Ba2Sr2La2Cu6O13 (space group Fmm2)
functional: r²SCAN+U
field gradient Vzz (Ba): 11.0 ×10²¹ V/m²
field gradient's asymmetry (Ba): 0.08
quadrupole coupling size (Ba): 62.9 MHz
highest NQR line (Ba): 31.5 MHz
field gradient Vzz (Sr): -5.61 ×10²¹ V/m²
field gradient's asymmetry (Sr): 0.60

cobalt manganese oxide CoMn4O8 (space group No. 12)
functional: r²SCAN+U
field gradient Vzz (Co): -2.61 ×10²¹ V/m²
field gradient's asymmetry (Co): 0.32
quadrupole coupling size (Co): 26.5 MHz
highest NQR line (Co): 5.62 MHz

TaCu2Au3 intermetallic (space group No. 123)
functional: r2SCAN
field gradient Vzz (Ta): 13.2 ×10²¹ V/m²
field gradient's asymmetry (Ta): 0.00
quadrupole coupling size (Ta): 1015 MHz
highest NQR line (Ta): 217 MHz
field gradient Vzz (Cu): 0.47 ×10²¹ V/m²
field gradient's asymmetry (Cu): 0.00

strontium rhodium iridium germanide Sr2Rh3IrGe4 (space group No. 115)
functional: r2SCAN
field gradient Vzz (Sr): -5.31 ×10²¹ V/m²
field gradient's asymmetry (Sr): 0.09
quadrupole coupling size (Sr): 39.2 MHz
highest NQR line (Sr): 6.53 MHz

vanadium chromium platinum nitride VCr2PtN (space group No. 123)
functional: r2SCAN
field gradient Vzz (V): -8.83 ×10²¹ V/m²
field gradient's asymmetry (V): 0.00
quadrupole coupling size (V): 11.1 MHz
highest NQR line (V): 2.38 MHz
field gradient Vzz (Cr): -4.56 ×10²¹ V/m²
field gradient's asymmetry (Cr): 0.06

iron tin antimonide Fe2SnSb2 (space group No. 15)
functional: r2SCAN
field gradient Vzz (Fe): -4.24 ×10²¹ V/m²
field gradient's asymmetry (Fe): 0.26
field gradient Vzz (Sn): 27.0 ×10²¹ V/m²
field gradient's asymmetry (Sn): 0.12
field gradient Vzz (Sb): 22.7 ×10²¹ V/m²
field gradient's asymmetry (Sb): 0.22

Ti2RhPt9 (space group P4/mmm)
functional: r2SCAN
field gradient Vzz (Ti): -0.56 ×10²¹ V/m²
field gradient's asymmetry (Ti): 0.15
quadrupole coupling size (Ti): 3.37 MHz
highest NQR line (Ti): 0.721 MHz
field gradient Vzz (Rh): -1.63 ×10²¹ V/m²
field gradient's asymmetry (Rh): 0.39

thallium calcium iron fluoride Tl2CaFe3F12 (space group No. 12)
functional: r²SCAN+U
field gradient Vzz (Tl): -7.55 ×10²¹ V/m²
field gradient's asymmetry (Tl): 0.26
field gradient Vzz (Ca): -4.13 ×10²¹ V/m²
field gradient's asymmetry (Ca): 0.21
quadrupole coupling size (Ca): 4.08 MHz
highest NQR line (Ca): 0.869 MHz

C19H18O (space group Cc)
functional: r²SCAN+rVV10
field gradient Vzz (O): -18.3 ×10²¹ V/m²
field gradient's asymmetry (O): 0.42
quadrupole coupling size (O): 11.3 MHz
highest NQR line (O): 3.29 MHz

Y2Pd4AlSn intermetallic (space group No. 164)
functional: r2SCAN
field gradient Vzz (Y): -4.37 ×10²¹ V/m²
field gradient's asymmetry (Y): 0.00
field gradient Vzz (Al): 3.60 ×10²¹ V/m²
field gradient's asymmetry (Al): 0.00
quadrupole coupling size (Al): 12.8 MHz
highest NQR line (Al): 3.83 MHz

Cs2Mg(SCN)4·2H2O (space group No. 15)
functional: r²SCAN+rVV10
field gradient Vzz (Cs): 3.83 ×10²¹ V/m²
field gradient's asymmetry (Cs): 0.58
quadrupole coupling size (Cs): 0.318 MHz
highest NQR line (Cs): 0.066 MHz
field gradient Vzz (Mg): -0.89 ×10²¹ V/m²
field gradient's asymmetry (Mg): 0.63

C28H30O2S2 (space group No. 2)
functional: r²SCAN+rVV10
field gradient Vzz (O): -17.3 ×10²¹ V/m²
field gradient's asymmetry (O): 0.29
quadrupole coupling size (O): 10.7 MHz
highest NQR line (O): 3.16 MHz
field gradient Vzz (S): 15.8 ×10²¹ V/m²
field gradient's asymmetry (S): 0.45